Simulation summary

[LAK] Remeika phase La3Co4Sn13 (remark: doubtful): electronic DOS in a window of about ±0.4 eV centered on the Fermi energy = 0.337 states/eV per atom
[r²SCAN] Co2ZrSi2 [Fmmm], neutral Co vacancy (V_Co), biaxially strained by -1% in the (110) plane (ordered-cell indices), supercell of 25 atoms: electronic DOS in a window of about ±0.4 eV centered on the Fermi energy = 0.503 states/eV per atom
[revPBE+D3(BJ)] MgSi2 [R-3m], neutral Mg self-interstitial (Mg_i), 48-atom supercell (remark: doubtful): electronic DOS in a window of about ±0.4 eV centered on the Fermi energy = 0.225 states/eV per atom
[LDA] MoN [P63/mmc], under -0.8% of biaxial strain in the (0001) plane: electronic DOS in a window of about ±0.4 eV centered on the Fermi energy = 0.403 states/eV per atom
[PBEsol] LiTi2O4 [I41/amd]: electronic DOS in a window of about ±0.4 eV centered on the Fermi energy = 0.339 states/eV per atom
[PBE] Mo5Ge3 [I4/mcm]: electronic DOS in a window of about ±0.4 eV centered on the Fermi energy = 0.683 states/eV per atom
[LDA] TaMoS4 [P-6m2], As at the S position (As_S) (next to 3 Mo), on 1 of 36 sublattice sites (remark: doubtful): electronic DOS in a window of about ±0.4 eV centered on the Fermi energy = 0.392 states/eV per atom
[optB88-vdW] NbW3S7Se [P3m1], neutral S-on-W antisite (site 3 of 3), 36-atom cell (remark: doubtful: the average over energy may be far from the value at the Fermi level itself, and can even change the other way): electronic DOS in a window of about ±0.4 eV centered on the Fermi energy = 0.265 states/eV per atom
[PBE] geversite (platinum diantimonide), Ir at the Pt position (Ir_Pt), on 1 of 8 sublattice sites: electronic DOS in a window of about ±0.4 eV centered on the Fermi energy = 0.244 states/eV per atom
[PBEsol] LaRu2P2 [I4/mmm], Sb at the P position (Sb_P), on 1 of 10 sublattice sites: electronic DOS in a window of about ±0.4 eV centered on the Fermi energy = 0.495 states/eV per atom
[PBE] gold [Im-3m]: electronic DOS in a window of about ±0.4 eV centered on the Fermi energy = 0.289 states/eV per atom, direction-averaged Drude plasma frequency = 8.995 eV, directionally averaged resistivity–mean free path product = 8.460 10⁻¹⁶ Ω m²; vs lab value: Au (Fm-3m): plasma energy = 9 eV (approximate, Drude plasma energy)
[PBE] Hf6ZrN7 [C2/m]: electronic DOS in a window of about ±0.4 eV centered on the Fermi energy = 0.315 states/eV per atom
[PBE] Hf3Zr2N5 [R-3m], neutral Zr vacancy, 30-atom cell: electronic DOS in a window of about ±0.4 eV centered on the Fermi energy = 0.269 states/eV per atom
[LDA (VWN)] bct tin(1 0 0) surface [I4/mmm], slab thickness = 6.0 Å: electronic DOS in a window of about ±0.4 eV centered on the Fermi energy = 0.497 states/eV per atom
[PBEsol] AgAl6 [R-3], Cd at the Ag position (Cd_Ag), on 1 of 4 sublattice sites: electronic DOS in a window of about ±0.4 eV centered on the Fermi energy = 0.386 states/eV per atom
[vdW-DF-cx] HfTiH2 [Pm]: electronic DOS in a window of about ±0.4 eV centered on the Fermi energy = 0.556 states/eV per atom
[r²SCAN] WMo3N4 [Cm], Zr substituting for W (site 1 of 2), 1 in 4: electronic DOS in a window of about ±0.4 eV centered on the Fermi energy = 0.381 states/eV per atom
[r²SCAN] Pd2Ni2SiGe3 [Pm], As at the Si position (As_Si), on 1 of 4 sublattice sites: electronic DOS in a window of about ±0.4 eV centered on the Fermi energy = 0.337 states/eV per atom
[PBEsol] Nb2CS2, Sb at the S position (Sb_S) in a sheet, 7.14% Sb-doped: electronic DOS in a window of about ±0.4 eV centered on the Fermi energy = 0.278 states/eV per atom
[r²SCAN] NiAs [Cm], Sb substituting for As (site 2 of 2), 1 in 18: electronic DOS in a window of about ±0.4 eV centered on the Fermi energy = 0.475 states/eV per atom
[vdW-DF-cx] Hf2Ti3CN4 [R-3m], B substituting for N (next to 3 Hf and 3 Ti), 8.33% B: electronic DOS in a window of about ±0.4 eV centered on the Fermi energy = 0.324 states/eV per atom
[PBEsol] YCoGa5 [P4/mmm], neutral Co self-interstitial (Co_i), 28-atom supercell: electronic DOS in a window of about ±0.4 eV centered on the Fermi energy = 0.407 states/eV per atom, spin polarization around the Fermi energy = -3.21 %
[PBEsol] NbMoCN [P3m1], Sb at the Mo position (Sb_Mo), 11.1% Sb-doped: electronic DOS in a window of about ±0.4 eV centered on the Fermi energy = 0.392 states/eV per atom
[PBE] zinc-blende gallium bismuthide: electronic DOS in a window of about ±0.4 eV centered on the Fermi energy = 0.093 states/eV per atom
[PBE+D3(BJ)] Pt3SSe5 [R3], Bi substituting for Se (site 2 of 3), 5% Bi: electronic DOS in a window of about ±0.4 eV centered on the Fermi energy = 0.253 states/eV per atom
[AM05] ZrVSe4 [Pc], neutral vanadium self-interstitial, 24-atom supercell: electronic DOS in a window of about ±0.4 eV centered on the Fermi energy = 0.451 states/eV per atom, spin polarization around the Fermi energy = 71.94 %, net spin magnetisation per cell = 8.835 Bohr magnetons, highest spin magnetic moment among all atomic sites = 2.133 Bohr magnetons
[PBE+D3(BJ)] Pt4S2Se3Te3 [P3m1], Sb at the Te position (Sb_Te) (site 2 of 3), on 1 of 9 sublattice sites: electronic DOS in a window of about ±0.4 eV centered on the Fermi energy = 0.304 states/eV per atom
[PBEsol] MgTi2O4 [I41/amd], neutral Mg vacancy, 28-atom cell: electronic DOS in a window of about ±0.4 eV centered on the Fermi energy = 0.493 states/eV per atom
[SCAN] Y2CH2 [P-3m1]: electronic DOS in a window of about ±0.4 eV centered on the Fermi energy = 0.098 states/eV per atom
[LDA] Be2Ir4GaAl [R-3m] (remark: doubtful: the average over energy may be far from the value at the Fermi level itself, and can even change the other way): electronic DOS in a window of about ±0.4 eV centered on the Fermi energy = 0.313 states/eV per atom
[LDA] SnSi5Ge5C [Pm]: electronic DOS in a window of about ±0.4 eV centered on the Fermi energy = 0.125 states/eV per atom
[LDA] TiRu2Al [P4/mmm]: electronic DOS in a window of about ±0.4 eV centered on the Fermi energy = 0.541 states/eV per atom